Task: estimate the PET-MAD-S 1.6 (machine-learned potential) result for WCuAl4 (I4/mmm).
Answer: volume 17.6 Å^3/atom

Task: estimate the HSE06 result for CaLa2Ga3 (P4/mmm).
Answer: heat of formation -0.55 eV per atom

Q: What does AM05 give for TaAu (P4/nmm) (-1.2% uniaxial strain along [100])?
A: The density of states within about 0.2 eV of the Fermi energy is 0.791 states/eV per atom and the mean Fermi speed is 5.002 10⁵ m/s.

Q: What does LDA give for InNbO4 (indium niobate) (No. 88) (in the unit cell of BiNbO4)?
A: The calculated minimum direct band gap is 1.981 eV.